Calculations on Ca2CoTeO6 (P21/c) with r2SCAN+rVV10 yield a ρ of 5.18 g/cm3, an energy relative to competing phases of 28 meV/atom and a cohesive energy per atom of 5.11 eV/atom. Calculations on Ta<sub>7</sub>Ti<sub>4</sub>C<sub>7</sub>F<sub>2</sub> (P3m1, No. 156) with r2SCAN+rVV10 yield a ρ of 10.85 g/cm3, an energy relative to competing phases of 1 meV/atom, a cohesive energy per atom of 7.91 eV/atom and a Fermi-level density of states of 0.31 per eV per atom. Calculations on Sn<sub>3</sub>Al<sub>3</sub>Yb<sub>2</sub> (Cmmm, No. 65) with r²SCAN yield a ρ of 7.44 g/cm3 and a Fermi-level density of states of 0.48 per eV per atom. Calculations on CrRb<sub>2</sub>O<sub>3</sub> (Cmcm, No. 63) with r2SCAN+U yield a ρ of 3.77 g/cm3 and an energy relative to competing phases of 51 meV/atom. With r²SCAN, we obtain for V<sub>2</sub>Ta<sub>2</sub>SrO<sub>11</sub> (Cm, No. 8) a ρ of 5.09 g/cm3, an energy relative to competing phases of -4 meV/atom and a cohesive energy per atom of 6.61 eV/atom. Calculations on KAgZnS2 (Cmme) with r2SCAN+rVV10 yield a ρ of 3.90 g/cm3, an energy relative to competing phases of 32 meV/atom and a cohesive energy per atom of 3.24 eV/atom. Experiment gives CaTe (B1, Fm-3m) a density of 4.33 g/cm³. Experiment gives CaTe (Fm-3m) a cohesive energy of 662 kJ/mol (heats of formation). Calculations on rock salt calcium telluride (Fm-3m, No. 225) (non-spin-polarized) with r²SCAN yield a ρ of 4.29 g/cm3 and a cohesive energy per atom of 4.10 eV/atom. Calculations on In<sub>2</sub>Zn<sub>2</sub>S<sub>5</sub> (R3m, No. 160) with r2SCAN+rVV10 yield a ρ of 4.42 g/cm3, an energy relative to competing phases of 80 meV/atom and a cohesive energy per atom of 3.46 eV/atom. With r²SCAN, we obtain for Hf<sub>3</sub>LiH<sub>8</sub> (Pm-3m, No. 221) a ρ of 9.01 g/cm3, a cohesive energy per atom of 3.80 eV/atom and a Fermi-level density of states of 0.14 per eV per atom. Calculations on LaRbF<sub>4</sub> (I4<sub>1</sub>/amd, No. 141) with GGA-PBEsol yield a ρ of 4.68 g/cm3. Calculations on Zr<sub>2</sub>CH (Fd-3m, No. 227) with GGA-PBE yield a ρ of 6.36 g/cm3, an energy relative to competing phases of 57 meV/atom, a cohesive energy per atom of 6.32 eV/atom and a Fermi-level density of states of 0.41 per eV per atom. Experimentally, GeSe (Pnma) has a density of 5.6 g/cm³. With rev-vdW-DF2, we obtain for orthorhombic germanium selenide a ρ of 5.27 g/cm3 and an energy relative to competing phases of 20 meV/atom.